Calculated properties

According to harmonic transition-state theory on optB88-vdW//rev-vdW-DF2, the dissociation of adsorbed CH3CH(CH3)OH into adsorbed CH3CH(CH2)OH and H on F-precovered Mo(110) (10.7 F atoms per nm²) (1.12 nm² cell) (remark: the same calculation in rev-vdW-DF2 missed its lab check on clean surfaces' barriers; the layer has a lower arrangement that the search missed; the layer rearranges into a higher form than its reference, and a lower one may exist; any barrier to entering the layer is left out; may be too fast, as any rise to the separated fragments isn't counted) has a log10 of the reaction probability per collision from the gas (300 °C, if the layer doesn't block it) of -2.5.
At the harmonic transition-state theory on rev-vdW-DF2 level, the reaction Ru(MeCp)2* → Ru(cyclo[C(CH2)CHCHCHCH])(MeCp)* + H* on Ru(0001) precovered with 10.1 H per nm² (1.59 nm² cell) (remark: this method missed its lab check on clean surfaces' barriers; the search may have missed a lower arrangement of the layer; any barrier to entering the layer is left out; may be too fast, as any rise to the separated fragments isn't counted) shows a log10 of the reaction probability per collision from the gas (300 °C, if the layer doesn't block it) of 0.0.